First-principles data

Calculations on rhombohedral Cs3K3CaBr8 [R-3m, rhombohedral] with r²SCAN+rVV10 yield an electron density of states mass of 0.43 m_e, an effective density of conduction states at 300 K of 7e+18 per cm³, a distance to the next conduction band of 0.62 eV, a hole mass of 6.6 m_e, a hole density of states mass of 9.7 m_e and an effective density of valence states at 300 K of 7.6e+20 per cm³. With r²SCAN, we obtain for tetragonal NiRh4IrGa2 [P4/mmm, tetragonal] a resistivity times mean free path along worst axis of 25.1 ×10⁻¹⁶ Ω m².